DFT results

low-density amorphous InGaZnO4 (5.24 g/cm³), O atom (bonded to 1 In and 2 Ga; to 1 In, 1 Ga and 1 Zn without the defect; 2.55 Å from the defect) at an O vacancy holding one H (charge -1; as H on metal; the missing O was bonded to 1 In, 1 Ga and 1 Zn; nearest metals Zn at 1.5 Å, Ga at 1.9 Å, In at 2.2 Å, Zn at 2.7 Å and In at 3.1 Å)
functional: LAK on r²SCAN geometries
remark: such values missed their lab check; a learned potential made the glass; metals trap two of the electrons, and in HSE06 such forms are almost never as stable as charge +1
electric quadrupole coupling constant C_Q of the O-17 nucleus: 4.86 MHz